{"formula": "amorphous In-Ga-Zn-O (In:Ga:Zn = 2:3:1)", "case": "O atom (neighbours Zn at 1.91 Å (which has 4 O), In at 2.09 Å (5 O), In at 2.11 Å (5 O); 2.46 Å from the defect) at an O vacancy (charge 0; the missing O was bonded to 2 In and 1 Ga; nearest metals Ga at 1.5 Å, In at 1.7 Å, In at 2.5 Å, Ga at 2.8 Å and Zn at 3.1 Å), 1 eV broadening, energy scale calibrated to ZnO's measured peak", "xc": "r2SCAN with half a core hole", "remark": "such values missed their lab check; a learned potential made the glass", "peak energy of the O K-edge absorption (5th of 5 peaks) [eV]": 546.9}
{"formula": "amorphous In-Ga-Zn oxide (In:Ga:Zn = 3:1:1)", "case": "O atom (of a hydroxyl; neighbours Ga at 1.99 Å (which has 6 O), In at 2.21 Å (5 O), In at 2.51 Å (6 O); H at 0.982 Å; 0.98 Å from the defect) at interstitial H (charge +1; as a hydroxyl; nearest metals Ga at 2.4 Å, In at 2.6 Å, In at 2.7 Å, Zn at 2.8 Å and In at 3.0 Å)", "xc": "LAK with a full core hole on r2SCAN geometries", "remark": "such values missed their lab check; a learned potential made the glass", "shift of the onset of the O K-edge absorption (relative to the same atom without the defect) [eV]": 2.06, "shift of the centroid of the O K-edge absorption (relative to the same atom without the defect) [eV]": 0.82}
{"formula": "β-gallium sesquioxide", "sg": "No. 12", "case": "Hf_Ga–V_Ga pair, charge -2, on the Ga site with 4 O at 1.84 to 1.87 Å, atom: O with 3 Ga at 1.89 to 1.94 Å, 2.0 Å from the defect", "xc": "PBEsol ΔSCF on r2SCAN geometries", "remark": "such values missed their lab check", "core-level O 1s binding-energy shift (relative to the same site in the perfect crystal) [eV]": -1.81, "core-level O 1s binding-energy shift (relative to the mean over O's sites in the perfect crystal) [eV]": -1.70}
{"formula": "low-density a-SiO₂", "case": "reaction Si-O + H2 → Si-H + H-O of one molecule with one Si-O bond, at one 1.64 Å bond picked for a low product, with the attacked Si bonded to 4 O, and the leaving O to 2 Si at an angle of 134° to the bond", "xc": "rev-vdW-DF2 on r2SCAN+rVV10 geometries", "remark": "barely checked against measurements; the glass is a bond-switching model; probably about 0.2 eV too low, to judge by coupled cluster on molecules", "transition-state energy (relative to the free gas and the empty glass) [eV]": 2.33, "activation barrier (from the molecule's lowest state beside the bond) [eV]": 2.42}